DFT results

compound	space group	system	method	remark	result
Mo(110)-(2×1) with 0.5 ML of O in threefold hollow sites	-	C atom (bonded to 2 H, C and S) of intact adsorbed HexSH, surface concentration Γ = 0.89 nm⁻²	r2SCAN+rVV10	at best metastable, as a reacted form is lower	bond length d(C-H) 1.09 Å; bond distance R(C–C) 1.52 Å; bond length d(C-S) 1.84 Å; vertical distance above the highest heavy atom of the adsorbate-free surface 2.4 Å
cubic BN	F-43m	point defect Sb_B	HSE06	-	d_min(Sb–N), q = +2 1.85 Å; Δr(Sb) from the lattice site, q = +2 0.01 Å; d_min(Sb–N), q = +1 1.89 Å; Δr(Sb) from the lattice site, q = +1 0.17 Å; d_min(Sb–N), q = 0 1.91 Å; Δr(Sb) from the lattice site, q = 0 0.29 Å
the aqueous cleavage of the Si-O bond of Si(OH)2F-OSiH3 (a cluster model of SiO2) by acetic acid	-	3 further explicit waters, etchant at 1 mol/L, associative path	PBE0-D3(BJ)/SMD//B3LYP-D4	this method missed its lab check; the change with temperature is unreliable	common logarithm of the transition-state theory (TST) rate per bond per second in 1 molar etchant at 80 °C -0.6
the gas-phase reaction Ir(MeCp)(chd) + NH3 → Ir(NH2)(chd) + MeCpH	-	chd: 1,3-cyclohexadiene	ωB97M(2)//PBE0-D3(BJ)	not checked against measurements	reaction enthalpy at 298 K 216.6 kJ/mol